{"formula": "TaNbCo3Al3", "sg": "P4mm", "xc": "DFT-PBEsol", "density of states N(E) averaged over approximately EF ± 0.4 eV [states/eV per atom]": 0.825, "spin polarization P close to the Fermi level [%]": 1.45, "maximum spin magnetic moment on a single atom [Bohr magnetons]": 0.142}